Within GGA-PBE, SrCaZrTiO6 (space group I-4) is found to have a volume of 12.8 Å³/atom. Within GGA-PBEsol, a Ga substitutional on Si in tetragonal MoGeSi (space group I4mm, #107) (substituted fraction x = 1/9) is found to have a lattice constant a of 3.248 Å, a lattice constant c of 8.055 Å, a mean distance from the doped site to its 10 nearest neighbours of 2.686 Å and a change in volume per atom of 0.650 %.